{"formula": "LaCu₂Ge₂(100)", "sg": "I4/mmm", "case": "6.3 Å thick film", "xc": "GGA-PBE", "remark": "doubtful: it includes the strain energy of another functional's geometry", "surface energy per unit area [J/m2]": 1.4}
{"formula": "3R-MoSe2", "sg": "R3m", "case": "sheet, 1 layer", "xc": "LDA", "formation enthalpy [eV per atom]": -0.6}
{"formula": "epsilon-FeSi", "xc": "SevenNet-l3i5 (machine-learned potential)", "average volume per atom [Å^3/atom]": 11}
{"formula": "Al₂PAs", "sg": "P3m1", "xc": "r²SCAN", "a-axis lattice constant [Å]": 3.945, "unit-cell edge length c [Å]": 19.31}